* rhombohedral ZrHfCN (R3m): PBE electronic DOS in a window of about ±0.2 eV centered on the Fermi energy 0.244 states/eV per atom, average Fermi velocity 8.354 10⁵ m/s
* WTiO4 (Cmmm), +2% uniaxial strain along [010]: PBE electronic DOS in a window of about ±0.2 eV centered on the Fermi energy 0.623 states/eV per atom, E(ε) − E(0) 4.902 meV/atom, σ (uniaxial, tension positive) 7.255 GPa